Calculated properties

triclinic CuV2O6 (copper metavanadate) (P-1) by GGA-PBEsol → density 3.81 g/cm³, energy above competing phases -8 meV/atom
Mg2IrAl (F-43m) by r²SCAN → density 7.12 g/cm³, energy above competing phases 126 meV/atom, cohesive energy 3.97 eV/atom, states at Fermi level 0.39 per eV per atom
BaSn2 (P-3m1) by r²SCAN → density 5.77 g/cm³, energy above competing phases -51 meV/atom, cohesive energy 3.55 eV/atom, states at Fermi level 0.04 per eV per atom
hexagonal Bi2 Re1 Zr6 (P-62m) by GGA-PBEsol → density 9.62 g/cm³, energy above competing phases -1 meV/atom, states at Fermi level 1.11 per eV per atom
TiCo4Al3 (I4/mmm) by r²SCAN → density 6.39 g/cm³, energy above competing phases 14 meV/atom, cohesive energy 4.85 eV/atom, states at Fermi level 0.25 per eV per atom
orthorhombic Cd1 Cs1 Sm1 Te3 (Cmcm) by HSEsol → density 5.75 g/cm³, energy above competing phases -16 meV/atom; vs expt.: density = 5.689 g/cm³ (orthorhombic, X-ray density)
Sb2Se (P-3m1) by optB86b-vdW → density 6.19 g/cm³, energy above competing phases 6 meV/atom, states at Fermi level 0.06 per eV per atom
orthorhombic Al1 Ga3 N4 (Pmn21) by r²SCAN → density 5.45 g/cm³, energy above competing phases 2 meV/atom, cohesive energy 4.80 eV/atom
rhombohedral S1 Se2 Th2 (R-3m) by rev-vdW-DF2 → density 7.63 g/cm³, energy above competing phases 145 meV/atom, states at Fermi level 0.52 per eV per atom
rhombohedral Li1 Se2 Sm1 (R-3m) by r²SCAN → density 5.40 g/cm³, energy above competing phases -25 meV/atom
orthorhombic Au4 Y3 Zn2 (Imm2) by r²SCAN → density 10.46 g/cm³, energy above competing phases 19 meV/atom, cohesive energy 4.01 eV/atom, states at Fermi level 0.67 per eV per atom
trigonal Al1 C1 Nb1 Ti1 (P-3m1) by r²SCAN → density 5.24 g/cm³, energy above competing phases 21 meV/atom, cohesive energy 6.27 eV/atom, states at Fermi level 0.26 per eV per atom